compound; case; method; remark; result
the second intermediate in the aqueous cleavage of the Si-O bond of SiF3-OZr(OH)3 (a cluster model of a silicate of Zr) by F⁻; "3 further explicit waters, etchant at 1 mol/L, associative path; at this point: adduct"; ωB97M-V/SMD//B3LYP-D4; -; "Wiberg bond index of the Si–O bond to the leaving group 0.68; intrinsic atomic orbital (IAO) charge on the Si center 2.05 e; IAO charge on the leaving O -0.87 e"
1st TS of Si-O scission in SiO2 wet etching (etchant H3PO4, water solvent, cluster model SiF3-OSiH3); "4 further explicit waters, etchant at 1 mol/L, associative path; at this point: Si-O forms"; ωB97M-V/SMD//B3LYP-D4; -; "Wiberg bond index of the Si–O bond to the leaving group 0.77; intrinsic atomic orbital (IAO) charge on the Si center 2.06 e; IAO charge on the leaving O -1.01 e; WBI of the forming Si–O bond 0.22"
the first transition state in the aqueous cleavage of the Si-O bond of Si-OH at a corner of the cage Si4O6, whose other corners bear H (a cluster model of SiO2) by H3PO4; "3 further explicit waters, etchant at 1 mol/L, associative path; at this point: Si-O forms"; ωB97M-V/SMD//B3LYP-D4; -; WBI of the forming Si–O bond 0.21
first transition state in aqueous cleavage of the Si-O bond of Si(CH3)(OH)2-OSiH3 (cluster model of a low-k organosilicate) by H3PO4; "6 further explicit waters, etchant at 1 mol/L, associative path; at this point: Si-O forms and 2 H transfers"; ωB97M-V/SMD//B3LYP-D4; -; "Wiberg bond index of the Si–O bond to the leaving group 0.43; intrinsic atomic orbital (IAO) charge on the Si center 1.76 e; IAO charge on the leaving O -0.92 e; WBI of the forming Si–O bond 0.45"
TS1 (aqueous Si–O cleavage by HF2⁻, SiF3-OSi(OH)3 cluster model of SiO2); "2 further explicit waters, etchant at 1 mol/L, associative path; at this point: Si-F forms"; ωB97M-V/SMD//B3LYP-D4; the vibrations don't confirm a saddle; "Wiberg bond index of the Si–O bond to the leaving group 0.79; intrinsic atomic orbital (IAO) charge on the Si center 2.12 e; IAO charge on the leaving O -1.02 e; WBI of the forming Si–F bond 0.09"
first transition state for H3PO4-assisted hydrolysis of the Si–O bond in SiH(GeH3)2-OH (SiGe cluster model) in aqueous solution; "3 further explicit waters, etchant at 1 mol/L, associative path; at this point: Si-O forms and 2 H transfers"; ωB97M-V/SMD//B3LYP-D4; -; "Wiberg bond index of the Si–O bond to the leaving group 0.49; intrinsic atomic orbital (IAO) charge on the Si center 0.69 e; IAO charge on the leaving O -0.75 e; WBI of the forming Si–O bond 0.23"
first transition state in the aqueous cleavage of the Si-O bond of SiF-O at a corner of the prism Si6O9, on the edge between its two triangles, whose other corners bear H (a cluster model of SiO2) by water; "3 further explicit waters, in pure water, associative path; at this point: Si-O forms"; ωB97M-V/SMD//B3LYP-D4; -; "Wiberg bond index of the Si–O bond to the leaving group 0.70; intrinsic atomic orbital (IAO) charge on the Si center 1.96 e; IAO charge on the leaving O -1.00 e; WBI of the forming Si–O bond 0.21"
second transition state in the aqueous cleavage of the Si-O bond of Si(OH)3-OC2H5 (a cluster model of deposited SiO2) by water (helped by H3PO4); "3 further explicit waters, etchant at 1 mol/L, associative path; at this point: H transfer"; ωB97M-V/SMD//B3LYP-D4; -; "Wiberg bond index of the Si–O bond to the leaving group 0.38; intrinsic atomic orbital (IAO) charge on the Si center 1.88 e; IAO charge on the leaving O -0.57 e"
first transition state in the aqueous cleavage of the Si-O bond of Si(OSiH3)(CH3)2-OSiH3 (a cluster model of a low-k organosilicate) by OH⁻ with N(CH3)4⁺; "3 further explicit waters, etchant at 1 mol/L, its parts already together, associative path; at this point: Si-O forms"; ωB97M-V/SMD//B3LYP-D4; -; "Wiberg bond index of the Si–O bond to the leaving group 0.69; intrinsic atomic orbital (IAO) charge on the Si center 1.66 e; IAO charge on the leaving O -1.00 e; WBI of the forming Si–O bond 0.17"
the second transition state in the aqueous cleavage of the Si-O bond of SiH2(SiH3)-OH (a cluster model of silicon) by water (helped by H3PO4); "3 further explicit waters, etchant at 1 mol/L, associative path; at this point: Si-O breaks and H transfer"; ωB97M-V/SMD//B3LYP-D4; -; "Wiberg bond index of the Si–O bond to the leaving group 0.09; intrinsic atomic orbital (IAO) charge on the Si center 0.81 e; IAO charge on the leaving O -0.79 e"
third intermediate in the aqueous cleavage of the Si-O bond of Si(OSiH3)2(OH)-OH (a cluster model of SiO2) by F⁻ with NH4⁺; "3 further explicit waters, etchant at 1 mol/L, its parts already together, associative path; at this point: adduct"; ωB97M-V/SMD//B3LYP-D4; -; "Wiberg bond index of the Si–O bond to the leaving group 0.38; intrinsic atomic orbital (IAO) charge on the Si center 1.90 e; IAO charge on the leaving O -0.71 e; bond order (Wiberg) of the new Si–F linkage 0.50"
first transition state in the aqueous cleavage of the Si-O bond of Si(OH)2-O in the ring Si(OH)2O(SiH2O) (a cluster model of strained SiO2) by H2F3⁻; "3 further explicit waters, etchant at 1 mol/L, associative path; at this point: Si-F forms"; ωB97M-V/SMD//B3LYP-D4; -; "Wiberg bond index of the Si–O bond to the leaving group 0.61; intrinsic atomic orbital (IAO) charge on the Si center 1.91 e; IAO charge on the leaving O -1.06 e; WBI of the forming Si–F bond 0.14"
first transition state in the aqueous cleavage of the Si-O bond of Si(CH3)2(OH)-OH (a cluster model of a low-k organosilicate) by OH⁻; "3 further explicit waters, etchant at 1 mol/L, associative path; at this point: Si-O forms"; ωB97M-V/SMD//B3LYP-D4; -; "Wiberg bond index of the Si–O bond to the leaving group 0.72; intrinsic atomic orbital (IAO) charge on the Si center 1.69 e; IAO charge on the leaving O -0.92 e; WBI of the forming Si–O bond 0.19"
the first transition state in the aqueous cleavage of the Si-O bond of Si(OH)3-OH by water; "1 further explicit water, in pure water, associative path; at this point: Si-O forms"; ωB97M-V/SMD//B3LYP-D4; -; "Wiberg bond index of the Si–O bond to the leaving group 0.69; intrinsic atomic orbital (IAO) charge on the Si center 1.90 e; IAO charge on the leaving O -0.90 e; WBI of the forming Si–O bond 0.24"
TS3 structure on the aqueous-phase pathway for Si–O scission of SiF3-OSi(OH)3 (a molecular model of SiO2) by the OH⁻ anion; "1 further explicit water, etchant at 1 mol/L, associative path; at this point: Si-O breaks and H transfer"; ωB97M-V/SMD//B3LYP-D4; -; "Wiberg bond index of the Si–O bond to the leaving group 0.30; intrinsic atomic orbital (IAO) charge on the Si center 1.96 e; IAO charge on the leaving O -0.96 e"
second intermediate in the aqueous cleavage of the Si-O bond of Si(OH)2F-OH by HF2⁻ with NH4⁺; "3 further explicit waters, etchant at 1 mol/L, its parts already together, associative path; at this point: adduct"; ωB97M-V/SMD//B3LYP-D4; -; "Wiberg bond index of the Si–O bond to the leaving group 0.44; intrinsic atomic orbital (IAO) charge on the Si center 1.98 e; IAO charge on the leaving O -0.74 e"
third transition state in the aqueous cleavage of the Si-O bond of SiF3-OSn(OH)3 (a cluster model of a silicate of Sn) by H3PO4; "3 further explicit waters, etchant at 1 mol/L, associative path; at this point: Si-O forms"; ωB97M-V/SMD//B3LYP-D4; -; "Wiberg bond index of the Si–O bond to the leaving group 0.51; intrinsic atomic orbital (IAO) charge on the Si center 2.02 e; IAO charge on the leaving O -0.83 e; WBI of the forming Si–O bond 0.04"
first transition state in the aqueous cleavage of the Si-O bond of Si(CF3)(OH)2-OSiH3 (a cluster model of a low-k film or a silane's monolayer) by HF; "3 further explicit waters, etchant at 1 mol/L, associative path; at this point: Si-F forms and 2 H transfers"; ωB97M-V/SMD//B3LYP-D4; -; "Wiberg bond index of the Si–O bond to the leaving group 0.73; intrinsic atomic orbital (IAO) charge on the Si center 1.77 e; IAO charge on the leaving O -1.01 e; WBI of the forming Si–F bond 0.15"
third transition state in the aqueous cleavage of the Si-O bond of Si(OH)3-OHf(OH)3 (a cluster model of a silicate of Hf) by F⁻; "3 further explicit waters, etchant at 1 mol/L, associative path; at this point: Si-O breaks"; ωB97M-V/SMD//B3LYP-D4; -; "Wiberg bond index of the Si–O bond to the leaving group 0.24; intrinsic atomic orbital (IAO) charge on the Si center 1.92 e; IAO charge on the leaving O -0.84 e"
intermediate in the aqueous cleavage of the Si-O bond of Si(OH)3-OPO(OH)2 (a cluster model of phosphosilicate glass) by OH⁻ with N(CH3)4⁺; "3 further explicit waters, etchant at 1 mol/L, its parts already together, associative path; at this point: adduct"; ωB97M-V/SMD//B3LYP-D4; -; "Wiberg bond index of the Si–O bond to the leaving group 0.46; intrinsic atomic orbital (IAO) charge on the Si center 1.87 e; IAO charge on the leaving O -0.98 e"
second transition state in the aqueous acid hydrolysis of the Si-O bond of Si(OH)2F-OSi(OH)3 (a cluster model of SiO2) by H3O⁺; "4 further explicit waters, etchant at 1 mol/L, associative path; at this point: H transfer"; ωB97M-V/SMD//B3LYP-D4; -; "Wiberg bond index of the Si–O bond to the leaving group 0.57; intrinsic atomic orbital (IAO) charge on the Si center 1.94 e; IAO charge on the leaving O -1.04 e"
second transition state in the aqueous cleavage of the Si-O bond of Si(CH3)(OH)2-OSi(OH)3 (a cluster model of a low-k organosilicate) by H3PO4 with H3O⁺; "3 further explicit waters, etchant at 1 mol/L, its parts already together, associative path; at this point: H transfer"; ωB97M-V/SMD//B3LYP-D4; -; "Wiberg bond index of the Si–O bond to the leaving group 0.43; intrinsic atomic orbital (IAO) charge on the Si center 1.78 e; IAO charge on the leaving O -0.92 e"
third intermediate in the aqueous cleavage of the Si-O bond of Si(C(CH3)3)(OH)2-OSiH3 (a cluster model of a low-k film or a silane's monolayer) by H3PO4; "3 further explicit waters, etchant at 1 mol/L, associative path; at this point: adduct"; ωB97M-V/SMD//B3LYP-D4; -; "Wiberg bond index of the Si–O bond to the leaving group 0.30; intrinsic atomic orbital (IAO) charge on the Si center 1.76 e; IAO charge on the leaving O -0.84 e"
first intermediate in the aqueous cleavage of the Si-O bond of Si(OH)3-OAl(OH)3⁻ (a cluster model of a silicate of Al) by F⁻; "3 further explicit waters, etchant at 1 mol/L, associative path; at this point: adduct"; ωB97M-V/SMD//B3LYP-D4; continuum solvation is poor at so high a charge; "Wiberg bond index of the Si–O bond to the leaving group 0.75; intrinsic atomic orbital (IAO) charge on the Si center 1.88 e; IAO charge on the leaving O -1.08 e; bond order (Wiberg) of the new Si–F linkage 0.36"
second reaction intermediate of aqueous-phase cleavage of SiF3-OSiH3, a SiO2 cluster model, at the Si-O bond by the F⁻ anion; "6 further explicit waters, etchant at 1 mol/L, associative path; at this point: adduct"; ωB97M-V/SMD//B3LYP-D4; -; "Wiberg bond index of the Si–O bond to the leaving group 0.55; intrinsic atomic orbital (IAO) charge on the Si center 1.97 e; IAO charge on the leaving O -1.02 e"
third intermediate in the aqueous cleavage of the Si-O bond of SiF3-OGa(OH)2(H2O) (a cluster model of a silicate of Ga) by H3PO4; "3 further explicit waters, etchant at 1 mol/L, associative path; at this point: adduct"; ωB97M-V/SMD//B3LYP-D4; -; "Wiberg bond index of the Si–O bond to the leaving group 0.47; intrinsic atomic orbital (IAO) charge on the Si center 1.96 e; IAO charge on the leaving O -0.81 e"
second transition state in the aqueous cleavage of the Si-O bond of Si(OSiH3)3-OH (a cluster model of SiO2) by water (helped by H2PO4⁻); "3 further explicit waters, etchant at 1 mol/L, associative path; at this point: H transfer"; ωB97M-V/SMD//B3LYP-D4; -; "Wiberg bond index of the Si–O bond to the leaving group 0.64; intrinsic atomic orbital (IAO) charge on the Si center 1.86 e; IAO charge on the leaving O -0.83 e"
the first transition state in the aqueous cleavage of the Si-O bond of Si(OSiH3)3-OSiH3 (a cluster model of SiO2) by HF with H3PO4; "3 further explicit waters, etchant at 1 mol/L, its parts already together, associative path; at this point: Si-F forms and H transfer"; ωB97M-V/SMD//B3LYP-D4; -; "Wiberg bond index of the Si–O bond to the leaving group 0.59; intrinsic atomic orbital (IAO) charge on the Si center 1.89 e; IAO charge on the leaving O -1.00 e; WBI of the forming Si–F bond 0.25"